| Compound | Case | Method | Remark | ³¹P isotropic hyperfine interaction a_iso [MHz] | Dipolar ³¹P hyperfine coupling T (A∥ = A_iso + 2T) [MHz] |
|---|---|---|---|---|---|
| zinc-blende gallium(III) phosphide | substitutional Ta on the Ga site, charge 0, spin 1, about Td symmetry, nucleus: P with 4 Ga at 2.35 to 2.36 Å, 5.96 Å from the atom with the most spin, mean of 12 alike | DFT-HSE06 | the isotropic part lacks core polarization | 5.37 | 0.67 |